DFT results

When Ca$_{3}$Pd$_{4}$Sn$_{13}$ [Pm$\bar{3}$n, No. 223] (slab: large) is calculated with r2SCAN meta-GGA (remark: +0.85 eV on another face), the ΔE(H*) − ΔE(CO*) computed with r2SCAN is 1.13 eV.